{"formula": "cubic cobalt silicide (CoSi2)", "sg": "Fm-3m", "case": "Os incorporated on the Co sublattice", "xc": "PBEsol on r²SCAN geometries", "remark": "not checked against measurements", "dissolution energy of Os with elemental bulk Os and Co as reference states [eV]": 1.57}
{"formula": "AlN(0001) with OH (θ = 3/4) and H2O (θ = 1/4) coadsorbed on separate top-layer Al atoms", "case": "N atom (in C8H26HfN4; bonded to 2 C and Hf; one of 2 alike) of reacted Hf(NMe2)4 (turned into C8H26HfN4 (with H2 from the slab, on O)), coverage 1.00 per nm²", "xc": "r²SCAN on r²SCAN+rVV10 geometries", "remark": "the slab has an unscreened polarization field; the surface is metastable, as it has a lower form; other products may be lower", "N Bader charge (ground state) [e]": -1.26, "Bader charge of N with the core hole (hole charge included) [e]": -1.20, "adsorbate's uptake of Bader electrons in response to core ionisation (overstates the charge transfer)": 0.15, "spread of initial-state N 1s binding-energy shifts over like sites (maximum minus minimum) [eV]": 0.29}
{"formula": "gas-phase electron-impact dissociative ionization e + TaF5(AsH3) → TaF5⁺ + AsH3 + 2e", "xc": "CCSD(T)//ωB97X-D3(BJ)", "remark": "not checked against measurements", "minimum energy thermochemically required for the reaction at 0 K [eV]": 13.87}
{"formula": "gas-phase dissociation Cr(CO)4(NCMe)⁺ → Cr(CO)4 + MeCN⁺", "case": "NCMe: acetonitrile", "xc": "ωB97M-V//ωB97X-D3(BJ)", "remark": "not checked against measurements; far from the other functionals; the double hybrid and the other functionals disagree; a ground state's spin is unsure", "reaction energy for dissociation at 0 K [eV]": 6.96}
{"formula": "Pd2Si", "sg": "P-62m", "case": "Na migration by the vacancy mechanism, on Pd's site, paired with a vacancy of Pd, rich limits set by the pure elements or spontaneous vacancies, ignoring other compounds", "xc": "RPBE on r²SCAN geometries", "remark": "the same calculation in r2SCAN missed its lab check; diffusion in real samples may be far faster", "diffusion activation energy at the equilibrium vacancy concentration under Pd-rich conditions [eV]": 2.41, "diffusion activation energy at the equilibrium vacancy concentration under Si-rich conditions [eV]": 1.42}
{"formula": "H-covered InN(000-1)", "case": "reaction GaH(g) + H* → GaH2* (insertion in a surface bond) at a surface N atom, H on three top atoms in four, 1.30 nm² cell", "xc": "HSE06-D3(BJ)//r²SCAN+rVV10", "remark": "not checked against measurements", "pre-reaction adsorption energy, negative when bound [eV]": -1.72, "reaction energy relative to the separated reactants [eV]": -1.52}
{"formula": "non-crystalline La2Si2O7", "case": "reaction La-O + CH3OH → La-OCH3 + H-O of one molecule with one La-O bond, at one 2.36 Å bond picked for a low transition state, with the attacked La bonded to 6 O, and the leaving O to 1 Si and 2 La at angles of 101° and 165° to the bond", "xc": "rev-vdW-DF2 on r²SCAN+rVV10 geometries", "remark": "the same calculation in r2SCAN+rVV10 missed its lab check on reaction energies; a learned potential made the glass; other bonds change too; the search is unsure in glasses with a metal", "reaction energy ΔE referenced to the isolated molecule and the bare glass, negative if favorable [eV]": -0.50}
{"formula": "reaction Ir(cod)(Cp)* + O* → Ir(cyclo[CCHCHCHCH])(cod)* + OH* on Ir(100)", "case": "cod: 1,5-cyclooctadiene", "xc": "rev-vdW-DF2", "length of the breaking C-H bond in the transition state [Å]": 1.42, "r(H···O) of the newly forming bond in the transition structure [Å]": 1.18, "magnitude of the imaginary frequency at the transition state in the rigid-slab approximation [cm-1]": 1078, "net Bader charge of the adsorbate at the transition state [e]": -0.61, "ZPE correction to the forward barrier [eV]": -0.15}
{"formula": "C_O near the interface of an a-SiO2 layer on a-InGaZnO4 (model #2)", "case": "3.7 Å into the amorphous InGaZnO4 from interface 1", "xc": "TASK", "remark": "one site in one model; the glass itself may hold the carrier; includes a wider rearrangement of the stack; an unsure charge correction; the same calculation in HSE06 missed its lab check", "(+6/+4) charge transition level above the VBM of amorphous InGaZnO4 [eV]": 2.42}
{"formula": "Ge–N bond cleavage in GeF3-NHGe(OH)3 (a cluster model of an oxidized germanium nitride surface) by HF2⁻ in aqueous solution", "case": "3 further explicit waters, etchant at 1 mol/L, associative path", "xc": "LC-ωPBE-D3(BJ)/SMD//B3LYP-D4", "remark": "this method missed its lab check", "Gibbs energy of the fourth transition state relative to the separated reactants, Ge-F forms and H transfer, 25 °C [kJ/mol]": -20.5, "ΔG(separated reactants → adduct Int4) at 25 °C [kJ/mol]": -81.0, "Gibbs free energy of the fifth transition state (2 H transfers) relative to the separated reactants at 25 °C [kJ/mol]": -61.0, "Gibbs free energy of the fifth intermediate (adduct) relative to the separated reactants at 25 °C [kJ/mol]": -82.6, "Gibbs energy of the sixth transition state relative to the separated reactants (Ge-N breaks and H transfer, 25 °C) [kJ/mol]": -31.5, "ΔGPC relative to isolated reactants (T = 25 °C) [kJ/mol]": -102.2}
{"formula": "isolated Nb adatom on Cu(100)", "xc": "r²SCAN+rVV10", "remark": "this method missed its lab check on barriers", "Ed (hopping, easiest direction) [eV]": 0.512, "activation energy for adatom exchange with a surface atom [eV]": 0.780}
{"formula": "4H-SiC", "case": "Tc incorporated on the Si sublattice, 4H polytype, charge 0, spin 1/2, on the quasi-cubic site of Si, about C1 symmetry, nucleus: Si with 4 C at 1.88 to 1.90 Å, 3.02 Å from the atom with the most spin", "xc": "DD-PBE0 on HSE06 geometries", "remark": "the isotropic part lacks core polarization", "Fermi-contact hyperfine coupling a for silicon-29 [MHz]": -50.3, "anisotropic ²⁹Si hyperfine constant b (A∥ = a + 2b) [MHz]": -3.55}